Simulation summary

Within harmonic transition-state theory on rev-vdW-DF2, the elementary step SiH₄* → SiH₃* + H* on CoSi₂(111) (Si termination) with PF₃ pre-adsorbed at 1.8 per nm² (A = 1.12 nm²) (remark: this method missed its lab check on clean surfaces' barriers) is found to have a lg(k_fwd/s⁻¹) at 200 °C of 6.7, a lg(k_fwd/s⁻¹) at 300 °C of 7.7, a lg(k_fwd/s⁻¹) at 400 °C of 8.3, a base-10 logarithm of the per-site reverse rate constant in s⁻¹ at 300 °C and unit coverages of 2.0 and a log10 γ (reaction probability per gas-phase collision with the surface, no blocking by the layer, 300 °C) of -3.9. Within DFT-r2SCAN, wurtzite-type GaN containing 4.17 at.% substitutional arsenic on an anion basis (stress: 0, cell: Ga₄₈N₄₆As₂, polarization reversal path: lowest found without constraints, formula units switched: 48) (remark: not checked against measurements) is found to have a polarization reversal barrier of 112.5 meV per formula unit.